Calculated properties

r2SCAN run on ZnSe (space group F-43m) doped with 6.9×10²⁰ cm⁻³ Cl occupying 3.12% of the Se sublattice, periodic neutral impurities, r2SCAN lattice of the undoped host (remark: the same calculation in HSE06 missed its lab check) finished: relative SOC correction to m_opt for the undoped host with rigid bands at the same electron concentration n = 0.0 %